First-principles data

## α-PdBi2
r2SCAN+rVV10 results
crystal density: 11.56 g/cm³
energy relative to competing phases: 8 meV/atom
cohesive energy: 3.39 eV per atom
total DOS at the Fermi energy: 0.36 per eV per atom
experiment: density 11.5 g/cm³ (froodite, synthetic, measured)

## Li2Al2SiS6 (space group Fdd2)
r2SCAN results
crystal density: 2.04 g/cm³
energy relative to competing phases: 43 meV/atom
cohesive energy: 4.21 eV per atom

## TaBO4 (tantalum borate) (space group I4_1/amd)
r2SCAN+rVV10 results
crystal density: 8.05 g/cm³
energy relative to competing phases: -89 meV/atom
cohesive energy: 7.33 eV per atom
experiment: density 7.86 g/cm³ (behierite)

## Be2BC (space group P-3m1)
r2SCAN results
crystal density: 2.59 g/cm³
cohesive energy: 5.30 eV per atom
total DOS at the Fermi energy: 0.01 per eV per atom

## La2SiICl (space group C2/m)
r2SCAN+rVV10 results
crystal density: 4.92 g/cm³
cohesive energy: 4.82 eV per atom
total DOS at the Fermi energy: 0.417 per eV per atom

## LuCo2SiC (space group Cmcm)
r2SCAN+rVV10 results
crystal density: 9.01 g/cm³
energy relative to competing phases: -43 meV/atom
cohesive energy: 6.01 eV per atom
total DOS at the Fermi energy: 0.31 per eV per atom

## BaSi2 (barium disilicide) (space group P6_3/mmc)
r2SCAN results
crystal density: 4.24 g/cm³
energy relative to competing phases: 29 meV/atom
cohesive energy: 4.22 eV per atom
total DOS at the Fermi energy: 0.26 per eV per atom
experiment: BaSi2 (orthorhombic BaSi2 type, Pnma): density 3.54 g/cm³

## MgTiN2 (space group P-6m2)
r2SCAN+rVV10 results
crystal density: 3.71 g/cm³
energy relative to competing phases: 211 meV/atom
cohesive energy: 5.50 eV per atom

## double perovskite La2FeCrO6 (space group R-3)
r2SCAN+U results
crystal density: 6.68 g/cm³
energy relative to competing phases: 14 meV/atom

## RbAgF6 (space group R-3)
r2SCAN results
crystal density: 4.08 g/cm³
energy relative to competing phases: -41 meV/atom
cohesive energy: 2.63 eV per atom

## AgMnIO6 (space group P312)
r2SCAN+U results
crystal density: 5.63 g/cm³
energy relative to competing phases: -16 meV/atom

## ZrO2 (zirconia) (space group Pnma)
r2SCAN results
crystal density: 5.77 g/cm³
cohesive energy: 7.51 eV per atom
experiment: ZrO2 (P21/c): cohesive energy 7.59 eV per atom (atomization enthalpy at 298 K, from measured heats, thermochemical cycle); ZrO2 (baddeleyite, P21/c): density 5.69 g/cm³ (specific gravity of pigment)

## NaNbTeS (space group P21/m)
r2SCAN results
crystal density: 5.10 g/cm³
energy relative to competing phases: 107 meV/atom
cohesive energy: 4.18 eV per atom
total DOS at the Fermi energy: 0.11 per eV per atom

## Tl2ReNCl4 (space group P4mm)
r2SCAN results
crystal density: 5.70 g/cm³
energy relative to competing phases: 76 meV/atom
cohesive energy: 3.54 eV per atom

## LiBe2BS4 (space group I-42m)
r2SCAN results
crystal density: 2.34 g/cm³
energy relative to competing phases: 25 meV/atom
cohesive energy: 4.44 eV per atom

## Cd5(BO3)3I (space group Cm)
r2SCAN results
crystal density: 5.84 g/cm³
energy relative to competing phases: 65 meV/atom
cohesive energy: 4.58 eV per atom

## PbLaCuSe2S (space group Cmcm)
r2SCAN+rVV10 results
crystal density: 6.74 g/cm³
cohesive energy: 4.57 eV per atom

## Te2O3F2 (space group P-1)
r2SCAN+D4 results
crystal density: 5.61 g/cm³
energy relative to competing phases: -18 meV/atom

## NaBiS2 (sodium bismuth sulfide) (space group C2/c)
r2SCAN results
crystal density: 5.08 g/cm³
energy relative to competing phases: 18 meV/atom
cohesive energy: 3.18 eV per atom

## Pd2AuTe3Se3 (space group P31m)
r2SCAN+rVV10 results
crystal density: 8.50 g/cm³
energy relative to competing phases: 26 meV/atom
cohesive energy: 3.38 eV per atom
total DOS at the Fermi energy: 0.54 per eV per atom

## ScGaSb2O6 (space group R3)
r2SCAN+rVV10 results
crystal density: 4.92 g/cm³
energy relative to competing phases: 55 meV/atom
cohesive energy: 5.18 eV per atom

## Pa2Pd2Bi (space group P4/mbm)
r2SCAN+rVV10 results
crystal density: 13.06 g/cm³
energy relative to competing phases: 78 meV/atom
cohesive energy: 5.49 eV per atom
total DOS at the Fermi energy: 1.00 per eV per atom

## LiAuF6 (lithium hexafluoroaurate) (space group R-3)
r2SCAN results
crystal density: 5.44 g/cm³
energy relative to competing phases: -121 meV/atom
cohesive energy: 2.92 eV per atom

## LiYPdSn (space group F-43m)
r2SCAN+rVV10 results
crystal density: 7.12 g/cm³
energy relative to competing phases: -58 meV/atom
cohesive energy: 4.33 eV per atom

## CoTe2 (cobalt ditelluride) (space group Pnnm)
LDA results
crystal density: 8.49 g/cm³
total DOS at the Fermi energy: 0.89 per eV per atom
experiment: density 8 g/cm³ (marcasite, from X-ray cell)

## Sr2PdH6 (space group Fmmm)
r2SCAN results
crystal density: 4.14 g/cm³
energy relative to competing phases: 50 meV/atom
cohesive energy: 2.94 eV per atom

## beta-hafnium nitride bromide (space group R-3m)
rev-vdW-DF2 results
crystal density: 8.17 g/cm³
energy relative to competing phases: -147 meV/atom

## MgMoZn8 (space group P-3m1)
r2SCAN results
crystal density: 7.32 g/cm³
energy relative to competing phases: 64 meV/atom
cohesive energy: 1.93 eV per atom
total DOS at the Fermi energy: 0.21 per eV per atom

## Pt2ZrAl (space group P6_3/mmc)
r2SCAN results
crystal density: 12.30 g/cm³
energy relative to competing phases: -53 meV/atom
cohesive energy: 6.40 eV per atom
total DOS at the Fermi energy: 0.57 per eV per atom

## AgP2 (silver diphosphide) (space group P2_1/c)
r2SCAN results
crystal density: 4.78 g/cm³
energy relative to competing phases: 20 meV/atom
cohesive energy: 3.24 eV per atom
experiment: density 5.01 g/cm³

## Ti2NH (space group R-3m)
r2SCAN results
crystal density: 4.91 g/cm³
energy relative to competing phases: 66 meV/atom
cohesive energy: 5.36 eV per atom
total DOS at the Fermi energy: 0.35 per eV per atom

## alpha-yttrium dicarbide
r2SCAN+rVV10 results
crystal density: 4.53 g/cm³
energy relative to competing phases: 49 meV/atom
cohesive energy: 6.97 eV per atom
total DOS at the Fermi energy: 0.24 per eV per atom
experiment: density 4.53 g/cm³ (tetragonal), cohesive energy 6.81 eV per atom (tetragonal, atomization energy from thermochemical data at 298 K)